Computed values

At the PBEsol level, Cd2S3TeZn2 (space group P3m1) shows a bulk modulus of 58 GPa.

At the PBEsol level, CN4Nb4V (space group P-6m2) shows a bulk modulus of 325 GPa.

According to MACE-MPA-0 (machine-learned potential), hafnium scandium boride (HfSc2B6) (space group P6/mmm) has a bulk modulus of 223 GPa.

At the SevenNet-l3i5 (machine-learned potential) level, barium orthostannate (space group Fddd) shows a bulk modulus of 63 GPa.

At the PET-OMat-S (machine-learned potential) level, the Fe-Rh-Al-Ga compound Fe2Rh6Al3Ga (space group I4mm) shows a bulk modulus of 185 GPa.

According to PBEsol, sodium zinc antimonide (space group P63mc) has a bulk modulus of 45 GPa.

At the PBEsol level, the Mo-Ir compound Mo5Ir (space group Cmmm) shows a bulk modulus of 288 GPa.

At the PET-OMat-S (machine-learned potential) level, cesium magnesium titanium telluride (Cs2MgTiTe4) (space group I-42m) shows a bulk modulus of 15 GPa.

According to PBEsol, CsLiCdSe2 (space group I-4m2) has a bulk modulus of 25 GPa.

According to EAM (force field), the Ni-Cu-Ag compound Ni9CuAg2 (space group C2/m) has a bulk modulus of 123 GPa.

According to PBEsol, Ca2Co3Zn (space group R-3m) has a bulk modulus of 90 GPa.

At the SevenNet-l3i5 (machine-learned potential) level, B2GaP2Sb (space group P3m1) shows a bulk modulus of 88 GPa.

At the PBEsol level, rubidium potassium iridium oxide (Rb2KIrO6) (space group Fm-3m) shows a bulk modulus of 41 GPa.

According to PBEsol, the Li-Pd-Cu compound LiPd2Cu9 (space group P-3m1) has a bulk modulus of 152 GPa.

At the PET-MAD-S 1.6 (machine-learned potential) level, Na3Ba2CaP2Bi (space group Amm2) shows a bulk modulus of 34 GPa.

According to BLYP, ruthenium platinum phosphide (RuPtP) (space group F-43m) has a bulk modulus of 185 GPa.

According to PET-MAD-S 1.6+D3(BJ) (machine-learned potential), Ag2Ba2Br2SeTe (space group P4mm) has a bulk modulus of 34 GPa.

According to PBEsol, the V-Fe compound V3Fe5 (space group R32) (remark: doubtful) has a bulk modulus of 217 GPa.

At the SevenNet-l3i5 (machine-learned potential) level, cobalt indium oxide (CoInO4) (space group P21/c) shows a bulk modulus of 94 GPa.

According to PBEsol, Ti3Zn2Si (space group P4/mmm) has a bulk modulus of 128 GPa.

According to PET-OMAD-S (machine-learned potential), As4Ga4InSb (space group Cm) has a bulk modulus of 57 GPa.

At the MACE-MPA-0 (machine-learned potential) level, the Co-Au compound Co7Au (space group Fm-3m) shows a bulk modulus of 191 GPa.

At the PET-OMat-S (machine-learned potential) level, KHf2N3 (space group P-3m1) shows a bulk modulus of 131 GPa.

At the PBEsol level, Rb2S2Te (space group Cmc21) shows a bulk modulus of 19 GPa.